Computed values

At the GGA-PBEsol level, MgCd2ZnS4 in P3m1 (-1.2% uniaxial strain along [11-20]) shows a mean transverse normal strain of 0.406 %.